[DFT-PBEsol] Na2Be3S4 [#187] (remark: without LO-TO splitting): highest optical phonon frequency at Γ = 729 cm⁻¹
[DFT-PBE] ordered Li3SeCl0.5I0.5 [#123]: electron effective mass = 0.34 m_e
[DFT (r2SCAN)] ZrNb5N6 [#155]: electronic density of states near the Fermi level (within about 0.4 eV) = 0.280 states/eV per atom
[SevenNet-l3i5 (machine-learned potential)] BAl3AsSb3 [#160]: modulus of rigidity (Hill average) = 25.38 GPa, isotropic Young's modulus in the Voigt–Reuss–Hill (VRH) scheme = 66.64 GPa, second-order elastic constant C11 = 91.66 GPa, second-order elastic constant C12 = 37.01 GPa, second-order elastic constant C13 = 42.57 GPa, second-order elastic constant C33 = 109.5 GPa
[PET-OMat-S+D3(BJ) (machine-learned potential)] beta-InSe [P63/mmc]: volume = 30 Å³/atom
[DFT-PBEsol] rhombohedral Al4C3, +3% uniaxial strain parallel to [0001]: average lateral strain = -0.336 %
[DFT-PBEsol] Sc2O3 [#167]: static relative permittivity = 20; vs experiment: Sc2O3 (bixbyite, Ia-3): static permittivity = 14
[EAM (force field)] Co2PdNi3 [P3m1]: modulus of rigidity (Hill average) = 64.08 GPa, isotropic Young's modulus in the Voigt–Reuss–Hill (VRH) scheme = 170.8 GPa, second-order elastic constant C11 = 276.7 GPa, second-order elastic constant C12 = 126.6 GPa, second-order elastic constant C13 = 106.7 GPa, second-order elastic constant C33 = 298.6 GPa
[DFT-PBE] MgZrOs2C4 [P4mm], +1% biaxial strain in the (110) plane: lattice parameter along the a axis = 3.669 Å, cell length c = 7.369 Å, crystal density = 9.108 g cm⁻³, average nearest-neighbour interatomic distance = 1.783 Å, shortest Mg nearest-neighbour distance = 2.144 Å, largest Mg–ligand distance in the first coordination shell = 2.144 Å
[DFT (r2SCAN)] GeCPb6 [#8]: crystal density = 9.440 g cm⁻³, average nearest-neighbour interatomic distance = 2.563 Å, lattice parameter along the a axis = 19.76 Å, unit-cell parameter b = 3.582 Å, cell length c = 6.945 Å, β angle of the conventional unit cell = 108.1 °
[DFT-PBEsol] distorted inverse spinel LiCuVO4, biaxial ε∥ = -1.5%, (010) plane (remark: doubtful): out-of-plane strain ε⊥ for the (010) orientation = 1.113 %
[HSE06@PBE] InGa4AlN6 [#8], biaxial ε∥ = -1%, (010) plane: computed bandgap = 2.9 eV
[DFT-PBEsol] ScNbO4 [#115]: volume = 10 Å³/atom
[DFT (r2SCAN)] 2H-SiC [P63mc], started as wurtzite (remark: doubtful: it includes the strain energy of another functional's geometry): relative energy vs. the R3m polymorph = 3.85 meV per atom
[DFT (r2SCAN)] cubic ZnS (remark: doubtful: it includes the strain energy of another functional's geometry): heat of formation = -1.0 eV atom⁻¹; vs experiment: formation enthalpy = -203 kJ/mol (zinc blende, 298 K)
[DFT-PBE] Mg2SnCdO4 [#123]: electronic density of states near the Fermi level (within about 0.2 eV) = 0.101 states/eV per atom
[DFT-PBE] Si2GeSb4 [#11]: volume = 34 Å³/atom
[WC] marcasite-type RuAs2, +1% uniaxial strain parallel to [010]: lowest q = 0 optical phonon frequency ν_opt (minus sign if imaginary) = 126.7 cm⁻¹
[Stillinger-Weber (force field)] Cd6HgTe7 [#160], +1.5% uniaxial strain parallel to [0001]: volume = 34 Å³/atom
[DFT-PBE] Na6Cl5Br [Cmmm], -1.5% biaxial strain in the (010) plane: total energy per atom referenced to zero strain = 2.364 meV per atom, ⟨σ∥⟩ (tension positive) = -0.886 GPa
[GFN1-xTB (tight binding)] Sn5Ge4Si [Cm] (remark: without LO-TO splitting): highest optical phonon frequency at Γ = 347 cm⁻¹
[AM05] ScTaO4 [#119], +1.5% uniaxial strain parallel to [100]: volume = 13 Å³/atom
[DFT-PBE] ordered Sn0.375Si0.625 [#6]: heat of formation = 0.1 eV atom⁻¹
[PBE0@PBE] MoSSe, freestanding sheet, in-plane strain: +2%, biaxial: computed bandgap = 2.4 eV
[DFT (r2SCAN)] MnB4 [#71], ferromagnetic order: electronic density of states near the Fermi level (within about 0.4 eV) = 0.104 states/eV per atom, electron spin polarization in an energy window around EF = -17.31 %, largest atomic spin magnetic moment = 0.689 μB
[DFT-PBE] GeSSe [#24] (remark: doubtful): reciprocal of the direction-averaged inverse hole effective mass = 1.443 m_e
[SevenNet-l3i5 (machine-learned potential)] TiTa2Nb5C4 [P3m1]: modulus of rigidity (Hill average) = 79.00 GPa, isotropic Young's modulus in the Voigt–Reuss–Hill (VRH) scheme = 209.6 GPa, second-order elastic constant C11 = 313.4 GPa, second-order elastic constant C12 = 116.4 GPa, second-order elastic constant C13 = 147.1 GPa, second-order elastic constant C33 = 381.2 GPa
[DFT (r2SCAN)] PbSnO3 [#221], at 20 GPa: modulus of rigidity (Hill average) = 119.5 GPa, isotropic Young's modulus in the Voigt–Reuss–Hill (VRH) scheme = 310.7 GPa, second-order elastic constant C11 = 462.1 GPa, second-order elastic constant C12 = 157.8 GPa, second-order elastic constant C44 = 101.6 GPa
[DFT-PBEsol] FePd3Co3Al [#115]: electronic density of states near the Fermi level (within about 0.2 eV) = 0.911 states/eV per atom, electron spin polarization in an energy window around EF = -56.89 %, largest atomic spin magnetic moment = 2.942 μB
[r²SCAN+rVV10] GaBBi2 [#156], biaxial ε∥ = +1.6%, (0001) plane: electronic density of states near the Fermi level (within about 0.2 eV) = 0.187 states/eV per atom
[DFT (LDA)] WReTe4 [#187], at 6 GPa: electronic density of states near the Fermi level (within about 0.2 eV) = 0.591 states/eV per atom
[DFT-PBEsol] ordered Ge0.25Si0.75O2 [#65]: lattice parameter along the a axis = 5.987 Å, unit-cell parameter b = 6.033 Å, cell length c = 5.474 Å, crystal density = 4.785 g cm⁻³, average nearest-neighbour interatomic distance = 1.783 Å, shortest O nearest-neighbour distance = 1.765 Å